Simulation summary

## Al₅P₃As₂ [R3m]
PBEsol results
elastic constant C13: 43.14 GPa
elastic constant C33: 155.8 GPa
elastic constant C44: 37.89 GPa
Poisson's ratio (Hill average): 0.273
Vickers hardness (empirical estimate): 6.509 GPa
longitudinal speed of sound in a polycrystal: 6.863 km/s